{"compound": "Zr4Co7Ge6", "space_group": "Im-3m", "system": "Ag substituting for Zr, 1 in 8", "method": "DFT (PBEsol)", "substitutional energy [eV]": 2.97}
{"compound": "Sn7CdO8", "space_group": "P4mm", "system": "Li_Sn (site 1 of 7), 1/14 substitution", "method": "r²SCAN+rVV10", "average DOS within approximately ±0.4 eV of the Fermi level [states/eV per atom]": 0.144}
{"compound": "InPd2Hf", "space_group": "P4/mmm", "system": "neutral In_Pd, 32-atom supercell, referenced to the pure elements", "method": "DFT (PBEsol)", "defect formation energy [eV]": 1.52}
{"compound": "Ir9Ta2Zr", "space_group": "P4/mmm", "method": "DFT (PBEsol)", "average DOS within approximately ±0.4 eV of the Fermi level [states/eV per atom]": 0.485}
{"compound": "Al3Fe2Si", "space_group": "Fd-3m", "system": "Tl_Al, 1/12 substitution", "method": "r2SCAN meta-GGA", "lattice parameter along the a axis [Å]": 10.76, "avg. dopant–NN distance (14 neighbors) [Å]": 2.860, "lattice volume change on a per-atom basis [%]": 2.574}
{"compound": "CuIr", "system": "(110) slab, thickness ≈ 8 Å, indexed as {110} in the underlying tetragonal cell, Ni substituted for the outermost Cu", "method": "DFT (PBEsol)", "net magnetization [Bohr magnetons per atom]": 0.09}
{"compound": "TeSe2", "space_group": "R-3m", "system": "sheet, 5 layers", "method": "HSE06+D3", "cleavage energy Ecl [J/m²]": 0.23}
{"compound": "Cd2MgSe3", "space_group": "P-3m1", "method": "HSE06 hybrid DFT", "ΔEf [eV atom⁻¹]": -0.86}
{"compound": "Sc2InN3", "space_group": "Pmmm", "system": "Cd substituting for In, 1 in 4", "method": "HSE06 hybrid DFT", "remark": "doubtful: it includes the strain energy of another functional's geometry", "substitutional energy [eV]": 2.11}
{"compound": "AlMg2Ca3", "space_group": "P2/m", "method": "r²SCAN+D3(BJ)-ATM", "average DOS within approximately ±0.4 eV of the Fermi level [states/eV per atom]": 0.649}
{"compound": "Ba2Sr7", "space_group": "P-3m1", "system": "neutral Ba interstitial, 36-atom cell, Ba-rich", "method": "MACE-MPA-0 (machine-learned potential)", "defect formation energy [eV]": 1.58}
{"compound": "WHfSi2C4", "space_group": "P3m1", "system": "N_C (next to 4 Si), 1/16 substitution", "method": "HSE06 hybrid DFT", "average DOS within approximately ±0.4 eV of the Fermi level [states/eV per atom]": 0.295}
{"compound": "In3Pd2Sr2", "space_group": "C2/m", "system": "Cd_In (4-fold site), 1/12 substitution", "method": "r2SCAN meta-GGA", "average DOS within approximately ±0.4 eV of the Fermi level [states/eV per atom]": 0.480}
{"compound": "BiCoLa4Sb", "space_group": "Amm2", "method": "vdW-DF-cx", "ΔEf [eV atom⁻¹]": -0.65}
{"compound": "Zn3MgBa4Ge4", "space_group": "Imm2", "method": "HSE06 hybrid DFT", "calculated bandgap [eV]": 0.00}
{"compound": "Ga2SeTe2(010) surface", "space_group": "Cc", "system": "thickness t = 7.0 Å", "method": "DFT-LDA", "E_vac − E_VBM [eV]": 4.78}